Simulation summary

Calculations on CaInSiH (P3m1) with HISS yield a calculated direct gap Eg,dir of 1.933 eV, a hole effective mass (harmonic mean over directions) of 0.911 m₀, a G_VRH of 34.46 GPa, a VRH-averaged elastic modulus E of 83.75 GPa, an elastic constant C11 of 133.2 GPa and an elastic constant C12 of 43.87 GPa.
Calculations on Ag3PS2Te2 (C2) with HSE yield a calculated direct gap Eg,dir of 1.625 eV.